Simulation summary

When FeCoPdMn [Pmmm, no. 47] is calculated with revPBE, the computed E_gap is 0.00 eV. We ran GW (G0W0@LDA) on B1 sodium bromide (+2.4% biaxial strain in the (001) plane, other dimensions held) and found that its computed E_gap is 6.36 eV. In experiments on unstrained NaBr (NaCl structure, Fm-3m), the band gap is 7.5 eV (approximate value). When AgGaTeSe [Pm, no. 6] is calculated with r2SCAN, the computed E_gap is 0.00 eV. We ran PW91 on CsAg2In2As3 [P-4m2] and found that its computed E_gap is 0.00 eV.